| Compound | Space group | Case | Functional | Net spin moment of the cell [μB] | Largest spin moment on one atom [μB] |
|---|---|---|---|---|---|
| cubic O8SnZr3 | P-43m, no. 215 | Ga on the Sn site (GaSn), 1 in every 4 substituted | AM05 | 0.905 | 0.060 |
| K2TlSbCl6 | R3 | neutral Cl vacancy (site 1 of 2), 30-atom cell | GGA-PBEsol | 1 | 0.367 |